Within HSE06 hybrid DFT, FrNS<sub>3</sub> (space group R3m, #160) (remark: doubtful: the cell may not be fully relaxed) is found to have a computed energy band gap of 1.0 eV.

Lu2Pd2PBiO2 (space group P4mm) (on the lattice of La2Pd2PBiO2) was studied in GGA-PBEsol, where its computed energy band gap equals 0.0 eV.

HfZrPtS<sub>6</sub> (space group P3m1, #156) (+2.25% biaxial strain in the (0001) plane, other dimensions held) was studied in HSE06+D3(BJ) (remark: without LO-TO splitting), where its highest optical phonon frequency at Γ equals 359 cm⁻¹.

Within r2SCAN meta-GGA, Sr<sub>2</sub>Ag<sub>2</sub>AsPO<sub>8</sub> (space group Amm2, #38) (+1% uniaxial strain along [010]) (remark: without LO-TO splitting) is found to have a highest optical phonon frequency at Γ of 1014 cm⁻¹.